{"formula": "MoSi2 (001) grown on SrSnO3 (001)", "xc": "r2SCAN+rVV10", "minimum atom–atom distance between film and substrate [Å]": 1.61, "interface dipole Δ [eV]": 0.55}
{"formula": "Ni (111) bonded to brookite-type TiO2 (001)", "xc": "r2SCAN+rVV10 with HSE06 band edges", "Schottky barrier Φ_n [eV]": 0.73, "observed": "Ni on TiO2 (rutile): Schottky barrier for electrons 1.1 eV (film, 298 K, effective barrier, thermally grown oxide on Ti, current-voltage)"}
{"formula": "YNiBi (110) on top of ThO2 (110)", "xc": "r2SCAN+rVV10 with HSE06 band edges", "valence-band edge of YNiBi above that of ThO2 [eV]": 4.26, "conduction-band edge of YNiBi above that of ThO2 [eV]": -1.55}
{"formula": "monolayer PdS2 on Ni(111)", "xc": "r2SCAN+rVV10 with HSE06 band edges", "remark": "the sheet didn't stay whole; this method failed a lab check: a barrier's change between two contacts, against spectra", "Schottky barrier Φ_n [eV]": 0.726, "Schottky barrier Φ_p [eV]": 1.511}
{"formula": "Fm-3m Ag(100) on P21/c TaON(11-1)", "xc": "r2SCAN+rVV10", "remark": "this method failed a lab check: work of separation", "work of interfacial separation [J/m²]": 0.94}
{"formula": "VCoSi on AlN(000-1)", "xc": "r2SCAN", "γ_int [J/m²]": 3.12}
{"formula": "GaSb (110) with a V overlayer", "xc": "r2SCAN with HSE06 band edges", "remark": "this method failed a lab check: a barrier's change between two contacts on one III–V crystal; this method failed a lab check: a barrier's change between two nitrides or other such compounds on Si or Ge", "Schottky barrier Φ_n [eV]": 0.16, "Schottky barrier Φ_p [eV]": 0.37}
{"formula": "bilayer with MoSi2N4 on top of GeI2", "xc": "r2SCAN+rVV10 with HSE06 band edges", "conduction-band edge of MoSi2N4 above that of GeI2 [eV]": -0.013}